PBEsol ΔSCF on r2SCAN+rVV10 geometries gives an N atom (bonded to H and 2 C, and to Si of the surface) of intact adsorbed HNMe2 on α-cristobalite-type SiO2(101) with a surface fluorine concentration of 4.9 × 10¹⁸ atoms m⁻² (adsorption density 0.61 nm⁻²) (remark: not checked against measurements) a core-level N 1s binding-energy shift (relative to N bonded to H and 2 C in gaseous HNMe2) of 2.07 eV.